Computed values

crystal, system, theory, theoretical smallest direct gap [eV]
wurtzstannite CZTS, P = 8 GPa, DFT (PBEsol), 0.304